Calculated properties

Crystal, Symmetry, System, Method, Remark, Result
a-HfO2 (6.7 OH/nm²), -, "reaction Mo(CO)6 → Mo(CO)5* + CO, simulation cell cross-section 1.19 nm²", HSE06-D3(BJ)//r²SCAN+rVV10, not checked against measurements; one patch of a glass that a learned potential made, reaction energy (from the separated reactants to the adsorbed products) -0.40 eV; reaction energy (from the separated reactants to the separated products) -0.12 eV; desorption energy of the gaseous product 0.28 eV
one Nb adatom on free-standing monolayer h-BN with a four-atom hole (one N and its three neighbours) whose 6 rim atoms each carry one H, -, -, RPBE on r²SCAN+rVV10 geometries, the same calculation in r2SCAN+rVV10 missed its lab check; a lower state that displaces an atom of the sheet isn't counted, "binding energy (at its deepest site, against the free atom, positive if bound) 0.45 eV; energy relative to an adatom on the pristine sheet (at its deepest site) 0.01 eV"
gas-phase dissociative electron attachment e⁻ + iPrNH2 → (CH3)2CNH2⁻ + H, -, parent molecule: isopropylamine, ωB97M-V//ωB97X-D3(BJ), not checked against measurements, thermochemical threshold energy at 0 K 4.12 eV
O–O-preserving pathway for Zr–N cleavage by H2O2(aq) in a ZrF3-NHZr(OH)3 cluster representing the oxidized surface of zirconium nitride, -, "plus 3 explicit H2O, etchant conc. 1 M, route beginning with attachment of the incoming group to the metal", LC-ωPBE-D3(BJ)/SMD//B3LYP-D4, "this method missed its lab check; includes the metal's uptake of water; the metal may hold too few waters; forms with a further bridge, which can be much lower, were left out", "Gibbs energy of the reactant complex relative to the separated reactants (25 °C) -158.4 kJ/mol; Gibbs energy of the first transition state relative to the separated reactants (Zr-O forms, 25 °C) -126.2 kJ/mol; Gibbs energy of the first intermediate relative to the separated reactants (with the bond whole and a new group other than water on the metal, 25 °C) -147.5 kJ/mol; Gibbs energy of the second intermediate relative to the separated reactants (with the bond whole and a new group other than water on the metal, 25 °C) -167.2 kJ/mol; Gibbs energy of the third transition state relative to the separated reactants (Zr-O forms and Zr-N breaks, 25 °C) -113.4 kJ/mol; Gibbs energy of the product complex relative to the separated reactants (25 °C) -202.0 kJ/mol"
"(Li, Ta)-codoped w-AlN with Li on 12.5% and Ta on 12.5% of cation sites", -, "no applied stress, one SQS realization with cell contents Al36Li6Ta6N48, uniformly poled (one domain)", r²SCAN, "the same calculation in r2SCAN+rVV10 missed its lab check; the gap is narrow, which makes responses unsure", "piezoelectric constant d33 12.9 pm/V; piezoelectric constant d31 -4.6 pm/V; piezoelectric constant d15 -1.9 pm/V; piezoelectric constant d33,f of a clamped film (along c) 8.06 pm/V"
Al2Ca, "Fd-3m, cubic", stoichiometric composition, PBEsol + transition-state theory with r²SCAN vibrations, the same calculation in r2SCAN missed its lab check on diffusion in compounds; a lower path may exist, Arrhenius activation energy at 300 °C of the net-transport (not tracer) diffusivity of whole formula units 2.34 eV; log10 of the net-transport (not tracer) diffusivity of whole formula units in cm²/s at 100 °C -32.9; log10 of the net-transport (not tracer) diffusivity of whole formula units in cm²/s at 300 °C -22.0; log10 of the net-transport (not tracer) diffusivity of whole formula units in cm²/s at 400 °C -18.9
"hydroxylated hexagonal La2O3(0001), with 10.0 OH per nm²", -, "N atom (in C9H17N2Zr; bonded to 2 C and Zr; accepting an H bond from O; one of 2 alike) of the adsorbed product of the step O-H* + ZrCp(NMe2)3 → O-Zr(C5H5)(NMe2)2* + HNMe2, coverage 0.83 per nm²", r²SCAN ΔSCF on r²SCAN+rVV10 geometries, "not checked against measurements; one of several forms of this termination; the surface is metastable, as it has a lower form; the product may have lower forms", initial-state part of the N 1s shift (relative to N bonded to 2 C and Zr in gaseous ZrCp(NMe2)3) -1.03 eV
CHCN on Si-terminated CoSi2(111), -, -, r²SCAN+rVV10//rev-vdW-DF2, the same calculation in rev-vdW-DF2 missed its lab check, "formation energy (against CH4(g), NH3(g) and H2(g)) 3.78 eV"
an isolated pair of neutral Sb and Tl atoms, -, "lowest electronic state found, relative to the separate atoms", scalar-relativistic LDA, not checked against measurements, interaction energy (0.9 Å apart) 553.4 eV; interaction energy (1 Å apart) 350.4 eV; interaction energy (1.1 Å apart) 222.5 eV
diamond cubic Si, Fd-3m, "As on Si's site next to interstitial Cl, in its lowest form at each charge", HSE06, the pair may not be bound, "change in formation energy at a hydrostatic volume change of -1.5% (charge +2, Fermi level at the valence band top) 214 meV; change in formation energy at a hydrostatic volume change of +1.5% (charge +2, Fermi level at the valence band top) -210 meV; change in formation energy at -2% biaxial strain in the (001) plane in the most favourable orientation (charge +2, Fermi level at the valence band top) 538 meV; change in formation energy at +2% biaxial strain in the (001) plane in the most favourable orientation (charge +2, Fermi level at the valence band top) -25 meV; change in formation energy at -1% strain under uniaxial stress along [110] in the most favourable orientation (charge +2, Fermi level at the valence band top) 150 meV; change in formation energy at +1% strain under uniaxial stress along [110] in the most favourable orientation (charge +2, Fermi level at the valence band top) -82 meV"
low quartz (silica), -, "Al substitutional on Si, q = +1, S = 1, approximate C2 symmetry", HSE06, "HSE06, which gave the structure, may spread the hole too far", net spin on all the Al atoms -0.02 electrons; net spin on all the O atoms 2.06 electrons; net spin on all the Si atoms -0.04 electrons
untwisted double-layer MoSe2 with staggered AbA BcB stacking order, -, "with +4% biaxial strain applied, stacking notation starts at the bottom, capitals mark anions", HSE06 on r²SCAN+rVV10 geometries, not checked against measurements, splitting of the top two valence bands at K 66 meV; mean electrostatic potential at the upper layer's atoms minus the lower's -59.5 mV
surface reaction CH3CH(ads) + O(ads) → CH3C(ads) + OH(ads) on Ru(0001), -, -, rev-vdW-DF2, not checked against measurements, reaction energy (each species adsorbed separately) 0.00 eV
Si-Si bond cleavage in SiH2F-SiH3 (a cluster model of silicon) by HF in aqueous solution, -, "extra explicit waters: 3, etchant: 1 M, mechanism: associative", LC-ωPBE-D3(BJ)/SMD//B3LYP-D4, this method missed its lab check, "Gibbs energy of the reactant complex relative to the separated reactants (25 °C) 25.7 kJ/mol; Gibbs energy of the first transition state relative to the separated reactants (Si-F forms, 25 °C) 29.3 kJ/mol; Gibbs energy of the intermediate relative to the separated reactants (adduct, 25 °C) 28.7 kJ/mol; Gibbs energy of the second transition state relative to the separated reactants (Si-Si breaks and H transfer, 25 °C) 98.2 kJ/mol; Gibbs energy of the product complex relative to the separated reactants (25 °C) -88.0 kJ/mol"
hydrolytic cleavage of the silicon–nitrogen bond of the SiCN model compound Si(NH2)3-N(CH3)2 by H3O⁺ in aqueous acid, -, "plus 3 explicit H2O, etchant conc. 1 M, proceeding associatively on a path other than the lowest found", LC-ωPBE-D3(BJ)/SMD//B3LYP-D4, this method missed its lab check; ωB97M-V's Si-N barriers are far below those from measured etch rates, Gibbs energy barrier at 25 °C (largest rise from the reactants or any minimum reached first) 39.3 kJ/mol
Ta (tantalum), "Im-3m, cubic", substitutional Co atom, r²SCAN, -, Bader charge of Co -0.82 e; magnetic moment of Co 1.38 μB; relaxation volume -7.1 Å³; shortest Co-Ta distance 2.79 Å